At the r2SCAN+rVV10 level, antipolar orthorhombic (Pbca) ZrO2 with Mg on 6.25% of the cation sites and W on 6.25% of the cation sites (stress-free, one quasi-random Zr28Mg2W2O64 cell) (remark: not checked against measurements) shows a shortest axis of the pseudocubic unit cell of 5.010 angstrom, an intermediate pseudocubic lattice constant of 5.068 angstrom and a longest pseudocubic lattice parameter of 5.236 angstrom.
At the r²SCAN level, an In atom (bonded to 6 O; 3.75 Å from the defect) at an O vacancy holding two H (charge 0; as two H on metals; the missing O was bonded to 2 In and 1 Ga; nearest metals In at 1.8 Å, Ga at 2.0 Å, In at 2.9 Å, Zn at 3.1 Å and In at 3.3 Å) in amorphous In-Ga-Zn-O (In:Ga:Zn = 3:1:1) (remark: not checked against measurements; a learned potential made the glass; includes a lasting rearrangement of the glass; with the core hole its sign may differ) shows an In 1s binding energy shift without final-state effects, relative to the In average in the defect-free film of 0.55 eV and an initial-state ΔBE(In 1s) vs. the same atom without the defect of 0.10 eV.
At the r²SCAN level, an In atom (bonded to 5 O; 2.52 Å from the defect) at an O vacancy with one H 3.2 Å away (charge -1; as H on metal; the missing O was bonded to 1 In, 1 Ga and 2 Zn; the metals nearest to the vacant site are Ga at 1.5 Å, In at 1.9 Å, Zn at 2.2 Å, In at 3.0 Å and In at 3.6 Å) in amorphous In-Ga-Zn oxide (In:Ga:Zn = 2:1:2) (remark: such values missed their lab check, which had only other elements; a learned potential made the glass; metals trap two of the electrons, and in HSE06 such forms are almost never as stable as charge +1; the sign means little, as η is near 1) shows a C_Q (e²qQ/h) of ¹¹⁵In of -331 MHz and an asymmetry ηQ of the quadrupole coupling tensor of 0.93.
According to RPBE//rev-vdW-DF2, the elementary step COOH* → CO* + OH* on HfN(100) with mixed Hf/N termination (remark: not checked against measurements) has a ΔEr (each adsorbed species calculated separately) of -0.80 eV.
At the HSE06 ΔSCF on r2SCAN+rVV10 geometries level, an O atom (in C4H13AlNO; bonded to H and Al; accepting an H bond from O) of the adsorbed product of the step O-AlH2(NEtMe2)* + H2O → O-AlH(OH)(NEtMe2)* + H2 (earlier: AlH3(NEtMe2) binds at O-H and loses H as H2) on surface-hydroxylated (0001) α-Al2O3 (areal density of bridging OH = 15.3 nm⁻²) (surface concentration Γ = 0.73 nm⁻²) (remark: its lab check passed, but had no case like this; the product may have lower forms) shows a BE(O 1s) relative to E_vac of the surface prior to adsorption (single-line experimental calibration) of 534.77 eV and an O 1s relative binding energy (substrate line set to zero) of 0.61 eV.
At the r2SCAN on HSE06 geometries level, Co_i in diamond cubic silicon (charge 0, spin 1/2, about D3d symmetry, nucleus: Si with 4 Si at 2.36 Å, 5.9 Å from the atom with the most spin, mean of 12 alike) (remark: not HSE06's ground state; the isotropic part lacks core polarization) shows a Fermi-contact hyperfine coupling a for silicon-29 of 5.97 MHz and an axial spin-dipolar term b of the ²⁹Si A-tensor (A∥ = a_iso + 2b) of 0.19 MHz.
At the PW6B95-D3(BJ) on a saddle from the learned potential OrbMol-v2 level, the gas-phase ligand exchange Ir(acac)(CO)2 + Zn(C2H5)2 → Ir(C2H5)(CO)2 + Zn(C2H5)(acac) (acac: acetylacetonate) (remark: not checked against measurements; DFT didn't confirm this saddle) shows a singlet transition-state energy without ZPE relative to the free reactants of -18.6 kJ mol⁻¹.
At the PBEsol on HSE06 geometries level, Si on Hf's site next to Si on Hf's site in HfO2 (Pca21) (charge -1, spin 1/2, about C1 symmetry) (remark: this charge is never the stable one; the electron may be partly the host's own) shows a total net spin on hafnium atoms of 0.05 electrons, a total net spin on oxygen atoms of 0.37 electrons and a total net spin on silicon atoms of 0.58 electrons.
According to harmonic transition-state theory on RPBE//rev-vdW-DF2, BHF2(ads) → BHF(ads) + F(ads) on the Rh(100) surface (remark: the path may rise further; only an estimate, as no saddle converged; further bonds break past the saddle) has a log10 of the rate constant of the forward reaction in s⁻¹ at 200 °C of 2.3, a log10 of the rate constant of the forward reaction in s⁻¹ at 300 °C of 4.0, a log10 of the rate constant of the forward reaction in s⁻¹ at 400 °C of 5.3 and a log10 of the reaction probability per gas-surface collision at 300 °C of -10.9.
At the rev-vdW-DF2 level, the band of the symmetric C-H stretch of CH3 bonded to Al (one mode per cell) at the reacting site after the step O-H* + O-AlMe2* → (O)2AlMe* + CH4 (earlier: AlMe3 monomer binds at O-H and loses Me as CH4) on amorphous InGaZnO4 with 6.9 OH/nm² (cell covering 1.2 square nanometres) (remark: one small patch, and a learned potential made the glass; the product may have lower forms) shows a mean bond distance of the stretching bonds of 1.103 angstrom.
According to r2SCAN+rVV10, the etch step *MoCl + *Cl → MoCl2(g) (the Mo is an adatom, and takes Cl from the terrace) on Cl-covered Mo(110) (3.6 Cl atoms per nm² on the terrace) (simulation cell with a 1.12 nm² cross-section parallel to the surface) (remark: not checked against measurements) has a ΔE_rxn before desorption of the products of -0.16 eV.
According to r²SCAN, Mo at the fcc Ir Σ9 (221)[1-10] symmetric tilt GB (on the most open Ir site of the GB, 1 solute/0.89 nm²) (remark: this method missed its lab check) has a segregation energy ΔE_seg from a bulk Ir substitutional site (negative if bound) of 0.09 eV.